DFT results

[PBE0@PBE] As4Se3S3, isolated sheet, uniaxial strain of +2% parallel to the shortest primitive vector (remark: doubtful): valence band maximum below the vacuum level = 6.26 eV